When PbBi12O20 in I23 is calculated with hybrid DFT (HSE06), the HSE06 minimum same-k energy spacing from the lowest conduction band to the next near the conduction band minimum (up to 5 eV) is 0.09 eV.
We ran hybrid DFT (HSE06) on BaAu2O4 in I41/a and found that its HSE06 minimum same-k energy spacing from the lowest conduction band to the next near the conduction band minimum (up to 5 eV) is 0.35 eV.
We ran hybrid DFT (HSE06) on Ba5Bi3O in I4/mcm, tetragonal (remark: without spin-orbit coupling) and found that its HSE06 minimum same-k energy spacing from the lowest conduction band to the next near the conduction band minimum (up to 5 eV) is 0.01 eV.
When BaAuO2 in C2/m, monoclinic is calculated with hybrid DFT (HSE06), the HSE06 minimum same-k energy spacing from the lowest conduction band to the next near the conduction band minimum (up to 5 eV) is 1.10 eV.
When Cd2GeO4 in Pnma, orthorhombic is calculated with hybrid DFT (HSE06), the HSE06 minimum same-k energy spacing from the lowest conduction band to the next near the conduction band minimum (up to 5 eV) is 1.69 eV.
We ran hybrid DFT (HSE06) on beta-Al2TiO5 in Cmcm, orthorhombic and found that its HSE06 minimum same-k energy spacing from the lowest conduction band to the next near the conduction band minimum (up to 5 eV) is 0.07 eV.
We ran hybrid DFT (HSE06) on GaTa3O9 in C2/c, monoclinic and found that its HSE06 minimum same-k energy spacing from the lowest conduction band to the next near the conduction band minimum (up to 5 eV) is 0.18 eV.
We ran hybrid DFT (HSE06) on Zn2Sn3O8 in P63mc, hexagonal and found that its HSE06 minimum same-k energy spacing from the lowest conduction band to the next near the conduction band minimum (up to 5 eV) is 2.02 eV.
We ran hybrid DFT (HSE06) on Lu3Ga5O12 garnet and found that its HSE06 minimum same-k energy spacing from the lowest conduction band to the next near the conduction band minimum (up to 5 eV) is 1.61 eV.
We ran hybrid DFT (HSE06) on Bi3InO6 in Cmc21, orthorhombic and found that its HSE06 minimum same-k energy spacing from the lowest conduction band to the next near the conduction band minimum (up to 5 eV) is 0.42 eV.
When Tl6WO12 in R-3, rhombohedral is calculated with hybrid DFT (HSE06), the HSE06 minimum same-k energy spacing from the lowest conduction band to the next near the conduction band minimum (up to 5 eV) is 2.73 eV.
When BaTa2O6 in Pbam, orthorhombic is calculated with hybrid DFT (HSE06), the HSE06 minimum same-k energy spacing from the lowest conduction band to the next near the conduction band minimum (up to 5 eV) is 0.16 eV.